compound & symmetry & method & result \\
\hline
Ti$_{3}$SnO$_{8}$ & Pm & B3LYP & optical permittivity ε$_{opt}$ 4.73; minimum optical phonon frequency at q = 0 -31 cm^-1; highest optical phonon frequency for q → 0 including the nonanalytic term 848 cm^-1 \\
OsGa$_{2}$ & I4/mmm & Boltzmann transport at a constant relaxation time (r²SCAN's bands fitted to HSE06's, with spin-orbit coupling) & complexity factor N$_{v}$*K* at a hole doping level of 10²⁰ cm⁻³ and T = 600 K 3.7 \\